Simulation summary

formula, system, functional, remark, result
arsenic vacancy near the interface of (110)-oriented GaAs with HfO2, "at 0.9 Å into GaAs off interface 1, the GaAs (110) upper face bordering HfO2, with bonds to 3 Ga and 1 Hf", HISS, one site in one model; a metastable level in HSE06; includes a wider rearrangement of the stack; not converged with the cell's size; the same calculation in HSE06 missed its lab check, thermodynamic charge transition level ε(+1/0) referenced to the GaAs valence band maximum 1.00 eV; thermodynamic charge transition level ε(0/-1) referenced to the GaAs valence band maximum 0.78 eV
near-interfacial As vacancy in the Al2O3/GaAs(001) heterostructure (Ga-terminated substrate), "IF 1, upper cation-terminated (001) GaAs face against Al2O3, depth 4.7 Å in GaAs, NN: 4 Ga", r²SCAN, one site in one model; the defect moves or rebonds away from this site; the same calculation in HSE06 missed its lab check, thermodynamic charge transition level ε(-1/-3) referenced to the GaAs valence band maximum 0.67 eV